Computed values

Task: estimate the r²SCAN+rVV10//rev-vdW-DF2 result for the SiH₄* → SiH₃* + H* step on Si-terminated CoSi₂(111) at a 1,4-diisopropyl-1,4-diazabutadiene (iPr-dad) precoverage of 0.7 nm⁻² (1.49 nm² cell, iPr-dad: 1,4-diisopropyl-1,4-diazabutadiene) (remark: the same calculation in rev-vdW-DF2 missed its lab check on clean surfaces' barriers; DFT didn't follow the whole path).
Answer: energy barrier for the surface reaction from the adsorbed initial state 0.38 eV, reverse activation barrier from the separately adsorbed products 1.77 eV and energy of the activated complex relative to the reactant in the gas phase 0.12 eV

Task: estimate the RPBE at r²SCAN's lattice result for F on O's site next to interstitial H in wurtzite BeO (space group P63mc) (charge 0, Cs symmetry, local vibrational mode: the 2nd highest of 3, a bend or wag of H across its bonds to Be and Be).
Answer: harmonic vibrational frequency 1386 cm^-1

Task: estimate the r²SCAN+rVV10 with PBEsol's Born charges and ε∞ result for a SrTiO₃-based perovskite alloy with 4 Nd on the Sr sublattice and 4 Al on the Ti sublattice per 8 formula units (one SQS realization, stress-free, space group Cc, pseudocubic lattice axes a ≤ b ≤ c, monodomain at 0 K, mechanically clamped) (remark: this method missed its lab check; omits the quantum motion that keeps real SrTiO3 non-polar).
Answer: average total (electronic + ionic) dielectric constant 41.3, a-axis static dielectric constant 41.6, total (electronic + ionic) dielectric constant along b 41.1 and c-axis static dielectric constant 41.1

Task: estimate the DD-PBE0 result for low-density amorphous InGaZnO₄ (mass density 5.53 g/cm³) containing an H_i defect (168-atom model no. 4, E_F = E_CBM, chemical potential from ½H₂) (remark: a learned potential made the glass; not checked against measurements).
Answer: lowest defect formation energy over all sites, charge state +1 -0.59 eV

Q: What does rev-vdW-DF2 give for the elementary step SiH₄(ad) → SiH₃(ad) + H(ad) on acac-modified Ir(111) (ligand density 1.9 nm⁻²) (1.61 nm² cell, acac: acetylacetonate) (remark: not checked against measurements; an adsorbed state may be short-lived; it may split as it lands; a bond is so stretched that an adsorbate may be little more than its pieces)?
A: The reaction energy with each species adsorbed separately is -2.28 eV.

Q: What does DFT (r2SCAN) give for a single interstitial Ni atom in a-ZrSiO₄ (net charge +1, mean of per-cell minimum-energy sites) (remark: this method missed its lab check; a learned potential made the glass)?
A: The first-neighbour distance of the Ni atom is 1.92 Å.

Task: estimate the HISS result for a complex of a Li-for-Ga substitution and a H interstitial in beta-gallia (Ga site surrounded by 4 O atoms averaging 1.84 Å away, m_tot(q = +1) = 2 μB, m_tot(q = 0) = 1 μB) (remark: from an extrapolated curve; such barriers missed their lab check, and real ones can be far lower).
Answer: classical electron capture barrier at charge +1 from the configuration coordinate diagram 0.75 eV

Task: estimate the r²SCAN on r²SCAN+rVV10 geometries result for the reaction Si-O + HF → Si-F + H-O of one molecule with one Si-O bond in a-Na₂Si₂O₅ (at one 1.57 Å bond chosen for a low-energy saddle point, where the Si under attack has 4 O neighbours and the leaving O has 1 Si and 3 Na, its other bonds lying at 94°, 99° and 127° to this one) (remark: the same calculation in r2SCAN+rVV10 missed its lab check on reaction energies; a learned potential made the glass; other bonds change too; the search is unsure in glasses with a metal; the attacked bond doesn't fully break).
Answer: product-state energy with the free molecule plus empty glass as the zero of energy (negative = more stable) -1.04 eV

Task: estimate the RPBE//rev-vdW-DF2 result for the CH₂CHC adsorbate on Rh(100) (remark: the same calculation in rev-vdW-DF2 missed its lab check).
Answer: ΔE_form (ref. CH₄(g) and H₂(g)) 3.41 eV

Task: estimate the r²SCAN+rVV10 result for the etch step (*O)3SiF + Cl(g) → (*O)2SiClF + *O• (Cl• breaking the Si-O back bond, from the Si side) on non-crystalline SiO₂ with 4.1 F atoms per square nanometre (four-coordinate silicon site, initial bond distances 1.56 Å to fluorine and 1.61, 1.62 and 1.63 Å to oxygen, 1.45 nm² cell) (remark: this method missed its lab check on barriers; one patch of a glass that a learned potential made; one site of one small amorphous model; semilocal DFT tends to lower or remove radicals' barriers; the surface is metastable, as it has a lower form; without the halogen atom's spin-orbit coupling).
Answer: transition-state energy relative to the separated reactants 0.78 eV

Q: What does DFT (r2SCAN) give for an O atom (bonded to 3 Ga; 2.89 Å from the defect) at interstitial H (charge +1; as a hydroxyl; nearest metals Ga at 2.4 Å, Ga at 2.4 Å, Ga at 2.8 Å, Zn at 2.9 Å and Ga at 3.0 Å) in amorphous GaZnO_x (Ga/Zn = 5/1) (remark: not checked against measurements; a learned potential made the glass; without the cell's charged background, about 0.2 eV higher per unit of positive charge; with the core hole its sign may differ)?
A: The O 1s BE shift (initial state only) vs. mean O BE of the defect-free film is 0.41 eV and the O 1s binding energy shift without final-state effects, relative to the same atom in the absence of the defect is 0.08 eV.

Task: estimate the scalar-relativistic r²SCAN result for an isolated neutral Lu–Lu atom pair (lowest state found, E(AB) − E(A) − E(B)) (remark: not checked against measurements).
Answer: interatomic potential at 2.6 Å -1.053 eV

Q: What does r²SCAN on HSE06 geometries give for a complex of a C-for-O substitution and a C-for-O substitution in ordered Hf₀.₅Zr₀.₅O₂ (space group Pc, no. 7) (polar orthorhombic phase, Hf and Zr in alternate (001) planes, charge -1, spin 1/2, on the O site with 2 Hf and 2 Zr at a mean 2.19 Å and the O site with 2 Hf and 2 Zr at a mean 2.19 Å, about C1 symmetry, nucleus: Hf with 6 O at 2.05 to 2.26 Å and 1 C at 2.33 Å, 3.57 Å from the atom with the most spin) (remark: this charge is never the stable one)?
A: The Voronoi atomic spin population ρ is 0.052 electrons.

Task: estimate the r²SCAN+rVV10 result for a shorted capacitor of polar (Pca21) ZrO2 (111) between Ru(0001) electrodes (6 cation planes thick, hcp Ru strained to fit the film, abrupt single-domain model, polarization counted from cubic fluorite, with 1/2 O added for each outermost cation at its top interface) (remark: not checked against measurements).
Answer: Δ[(φ_n,top + φ_n,bottom)/2] between polarization states (up − down) -0.05 eV, energy difference between polarization states (up minus down) -0.56 J/m^2 and first-order estimate of the voltage applied to the top electrode for equal stability of both polarities 0.81 V

Q: What does ωB97X-D3(BJ) give for the gas-phase oxygen transfer Ir(C2H4)(acac) + N2O → IrO(C2H4)(acac) + N2 (acac: acetylacetonate)?
A: The Ir-O bond length in the first product (bond formed by the reaction) is 1.75 Å, the Mayer bond order (MBO) of the newly formed Ir–O bond in the first product is 1.79 and the Hirshfeld charge q(Ir) in the first product is 0.31 e.

Task: estimate the DFT (LDA) result for Gd,Ge-codoped t-Hf₀.₅Zr₀.₅O₂ (P42/nmc) with 6.25% Gd and 3.12% Ge on the cation sublattice and 1.56% of O sites vacant for charge compensation (zero external stress, random alloy modelled by one Zr₁₅Hf₁₄Gd₂GeO₆₃ SQS) (remark: not checked against measurements).
Answer: average ion-clamped dielectric constant ε_∞ 5.31